{"formula": "NbW₃Se₂Te₆", "sg": "Pm", "xc": "r2SCAN+D3(BJ)", "⟨d_NN⟩ (Nb site, 8-fold coordination) [Å]": 2.794}